Compound, Symmetry, Case, Theory, Remark, Result
Ti3Co5, Cmmm, -, DFT (LDA), -, average DOS within approximately ±0.2 eV of the Fermi level 0.729 states/eV per atom; largest on-site spin moment 0.000 Bohr magnetons
HfZrSi2As2, P4mm, -, DFT (LDA), -, average DOS within approximately ±0.2 eV of the Fermi level 0.345 states/eV per atom
CuScSeTe, R3m, on the lattice of CuGaSeTe, MN12-L, -, average DOS within approximately ±0.2 eV of the Fermi level 0.331 states/eV per atom
PdNi5, C2/m, on the lattice of FeNi5, DFT-r2SCAN, -, average DOS within approximately ±0.2 eV of the Fermi level 1.206 states/eV per atom; spin polarisation near the Fermi level -77.87 %; largest on-site spin moment 0.744 Bohr magnetons
Au4Ge, P4/nbm, -, r2SCAN+SOC, -, average DOS within approximately ±0.2 eV of the Fermi level 0.228 states/eV per atom
Zr4CrFe3, P4/mmm, on the lattice of Ti4CrFe3, DFT-r2SCAN, -, average DOS within approximately ±0.2 eV of the Fermi level 0.611 states/eV per atom
ZrCu2Pb, P63/mmc, -, DFT-HSE06, -, average DOS within approximately ±0.2 eV of the Fermi level 0.135 states/eV per atom
MnMo3Ga4, P4/mmm, -, AM05, not the ground state, average DOS within approximately ±0.2 eV of the Fermi level 0.838 states/eV per atom; spin polarisation near the Fermi level -4.44 %; largest on-site spin moment 2.922 Bohr magnetons